{"formula": "In(HF2)F2", "sg": "C2/c", "xc": "r2SCAN+rVV10 shifted to the HSE06 gap", "lowest photon energy with direct absorption coefficient α_dir ≥ 1 μm⁻¹ [eV]": 6.77, "calculated optical absorption onset relative to E_g [eV]": 0.12, "lowest photon energy with direct absorption coefficient α_dir ≥ 10 μm⁻¹ [eV]": 7.64, "direct absorption coefficient at 589 nm [per μm]": 0.00, "ideal PCE at 0.5 μm absorber thickness (direct transitions only) [%]": 0.0}
{"formula": "Ta2Si2O8(SO4)", "sg": "Cc", "xc": "r2SCAN shifted to the HSE06 gap", "lowest photon energy with direct absorption coefficient α_dir ≥ 1 μm⁻¹ [eV]": 5.68, "calculated optical absorption onset relative to E_g [eV]": 0.10, "lowest photon energy with direct absorption coefficient α_dir ≥ 10 μm⁻¹ [eV]": 6.09, "direct absorption coefficient at 589 nm [per μm]": 0.00, "ideal PCE at 0.5 μm absorber thickness (direct transitions only) [%]": 0.0}
{"formula": "SrB4O6F2", "sg": "P-1", "xc": "r2SCAN shifted to the HSE06 gap", "lowest photon energy with direct absorption coefficient α_dir ≥ 1 μm⁻¹ [eV]": 8.44, "calculated optical absorption onset relative to E_g [eV]": 0.67, "lowest photon energy with direct absorption coefficient α_dir ≥ 10 μm⁻¹ [eV]": 9.19, "direct absorption coefficient at 589 nm [per μm]": 0.00, "ideal PCE at 0.5 μm absorber thickness (direct transitions only) [%]": 0.0}
{"formula": "LiGaMo2O8 (lithium gallium molybdenum oxide)", "sg": "P-1", "xc": "r2SCAN shifted to the HSE06 gap", "lowest photon energy with direct absorption coefficient α_dir ≥ 1 μm⁻¹ [eV]": 5.09, "calculated optical absorption onset relative to E_g [eV]": 0.06, "lowest photon energy with direct absorption coefficient α_dir ≥ 10 μm⁻¹ [eV]": 5.32, "direct absorption coefficient at 589 nm [per μm]": 0.00, "ideal PCE at 0.5 μm absorber thickness (direct transitions only) [%]": 0.0}
{"formula": "Sr2PbZrO6 (strontium lead zirconium oxide)", "sg": "P21/c", "xc": "r2SCAN shifted to the HSE06 gap", "lowest photon energy with direct absorption coefficient α_dir ≥ 1 μm⁻¹ [eV]": 4.20, "calculated optical absorption onset relative to E_g [eV]": 0.42, "lowest photon energy with direct absorption coefficient α_dir ≥ 10 μm⁻¹ [eV]": 4.51, "direct absorption coefficient at 589 nm [per μm]": 0.00, "ideal PCE at 0.5 μm absorber thickness (direct transitions only) [%]": 0.0}
{"formula": "CsTlHgCl6 (cesium thallium mercury chloride)", "sg": "P312", "xc": "r2SCAN+rVV10 shifted to the HSE06 gap", "lowest photon energy with direct absorption coefficient α_dir ≥ 1 μm⁻¹ [eV]": 3.65, "calculated optical absorption onset relative to E_g [eV]": 0.28, "lowest photon energy with direct absorption coefficient α_dir ≥ 10 μm⁻¹ [eV]": 4.22, "direct absorption coefficient at 589 nm [per μm]": 0.00, "ideal PCE at 0.5 μm absorber thickness (direct transitions only) [%]": 0.6}
{"formula": "SmMn2O5 mullite", "xc": "r2SCAN+U shifted to the HSE06 gap", "remark": "4f levels left out", "lowest photon energy with direct absorption coefficient α_dir ≥ 1 μm⁻¹ [eV]": 3.36, "calculated optical absorption onset relative to E_g [eV]": 0.26, "lowest photon energy with direct absorption coefficient α_dir ≥ 10 μm⁻¹ [eV]": 3.66, "direct absorption coefficient at 589 nm [per μm]": 0.00, "ideal PCE at 0.5 μm absorber thickness (direct transitions only) [%]": 2.1}
{"formula": "SrWO4", "sg": "P21/c", "xc": "r2SCAN shifted to the HSE06 gap", "lowest photon energy with direct absorption coefficient α_dir ≥ 1 μm⁻¹ [eV]": 6.46, "calculated optical absorption onset relative to E_g [eV]": 0.14, "lowest photon energy with direct absorption coefficient α_dir ≥ 10 μm⁻¹ [eV]": 6.61, "direct absorption coefficient at 589 nm [per μm]": 0.00, "ideal PCE at 0.5 μm absorber thickness (direct transitions only) [%]": 0.0}
{"formula": "NASICON-type lithium iron(III) phosphate", "xc": "r2SCAN+U shifted to the HSE06 gap", "lowest photon energy with direct absorption coefficient α_dir ≥ 1 μm⁻¹ [eV]": 3.87, "calculated optical absorption onset relative to E_g [eV]": 0.17, "lowest photon energy with direct absorption coefficient α_dir ≥ 10 μm⁻¹ [eV]": 4.16, "direct absorption coefficient at 589 nm [per μm]": 0.00, "ideal PCE at 0.5 μm absorber thickness (direct transitions only) [%]": 0.1}
{"formula": "RbU(BO3)2", "sg": "R-3", "xc": "r2SCAN+U shifted to the HSE06 gap", "lowest photon energy with direct absorption coefficient α_dir ≥ 1 μm⁻¹ [eV]": 4.84, "calculated optical absorption onset relative to E_g [eV]": 0.81, "lowest photon energy with direct absorption coefficient α_dir ≥ 10 μm⁻¹ [eV]": 4.98, "direct absorption coefficient at 589 nm [per μm]": 0.00, "ideal PCE at 0.5 μm absorber thickness (direct transitions only) [%]": 0.0}
{"formula": "BiClF2", "sg": "Cmcm", "xc": "r2SCAN+rVV10 shifted to the HSE06 gap", "lowest photon energy with direct absorption coefficient α_dir ≥ 1 μm⁻¹ [eV]": 4.70, "calculated optical absorption onset relative to E_g [eV]": 0.16, "lowest photon energy with direct absorption coefficient α_dir ≥ 10 μm⁻¹ [eV]": 4.77, "direct absorption coefficient at 589 nm [per μm]": 0.00, "ideal PCE at 0.5 μm absorber thickness (direct transitions only) [%]": 0.0}
{"formula": "FrNaPbF6 (francium sodium lead fluoride)", "sg": "P312", "xc": "r2SCAN shifted to the HSE06 gap + SOC", "lowest photon energy with direct absorption coefficient α_dir ≥ 1 μm⁻¹ [eV]": 5.43, "calculated optical absorption onset relative to E_g [eV]": 0.14, "lowest photon energy with direct absorption coefficient α_dir ≥ 10 μm⁻¹ [eV]": 5.86, "direct absorption coefficient at 589 nm [per μm]": 0.00, "ideal PCE at 0.5 μm absorber thickness (direct transitions only) [%]": 0.0}
{"formula": "AgNbWO6 (silver niobium tungsten oxide)", "sg": "P-31c", "xc": "r2SCAN shifted to the HSE06 gap", "lowest photon energy with direct absorption coefficient α_dir ≥ 1 μm⁻¹ [eV]": 3.05, "calculated optical absorption onset relative to E_g [eV]": 0.17, "lowest photon energy with direct absorption coefficient α_dir ≥ 10 μm⁻¹ [eV]": 3.38, "direct absorption coefficient at 589 nm [per μm]": 0.00, "ideal PCE at 0.5 μm absorber thickness (direct transitions only) [%]": 3.8}
{"formula": "BaZrH2Cl8", "sg": "P-1", "xc": "r2SCAN+rVV10 shifted to the HSE06 gap", "lowest photon energy with direct absorption coefficient α_dir ≥ 1 μm⁻¹ [eV]": 4.88, "calculated optical absorption onset relative to E_g [eV]": 0.26, "lowest photon energy with direct absorption coefficient α_dir ≥ 10 μm⁻¹ [eV]": 5.03, "direct absorption coefficient at 589 nm [per μm]": 0.00, "ideal PCE at 0.5 μm absorber thickness (direct transitions only) [%]": 0.0}
{"formula": "CsLiBaP2O7", "sg": "P21/c", "xc": "r2SCAN shifted to the HSE06 gap", "lowest photon energy with direct absorption coefficient α_dir ≥ 1 μm⁻¹ [eV]": 7.78, "calculated optical absorption onset relative to E_g [eV]": 1.07, "lowest photon energy with direct absorption coefficient α_dir ≥ 10 μm⁻¹ [eV]": 8.30, "direct absorption coefficient at 589 nm [per μm]": 0.00, "ideal PCE at 0.5 μm absorber thickness (direct transitions only) [%]": 0.0}
{"formula": "Na5ErMo4O16 (sodium erbium molybdenum oxide)", "sg": "I41/a", "xc": "r2SCAN shifted to the HSE06 gap", "remark": "4f levels left out", "lowest photon energy with direct absorption coefficient α_dir ≥ 1 μm⁻¹ [eV]": 5.42, "calculated optical absorption onset relative to E_g [eV]": 0.10, "lowest photon energy with direct absorption coefficient α_dir ≥ 10 μm⁻¹ [eV]": 5.55, "direct absorption coefficient at 589 nm [per μm]": 0.00, "ideal PCE at 0.5 μm absorber thickness (direct transitions only) [%]": 0.0}